First-principles data

a-SiO$_{2}$ slab with 4.1 surface OH per nm², bis(tert-butylimido)bis(dimethylamido)molybdenum adsorbed, in-plane cell area 1.45 nm², pressure of the gas 10 Pa / transition-state theory on ωB97M-V//r2SCAN+rVV10 (remark: not checked against measurements; one patch of a glass that a learned potential made; the slab has a lower form) / log10 θ$_{eq}$ of the intact molecule at 250 °C, neglecting reactions -5.4
bare (0001) face of ruthenium, H2O adsorbed on a full inhibitor layer of butylamine (bound by BuNH2 → C4H10N* + ½ H2; 2.5 per nm²), in-plane cell area 1.57 nm², pressure of the gas 10 Pa / transition-state theory on rev-vdW-DF2//r2SCAN+rVV10 (remark: r2SCAN+rVV10 missed its lab check on layers' densities and losses) / log10 θ$_{eq}$ of the intact molecule at 250 °C, neglecting reactions -5.5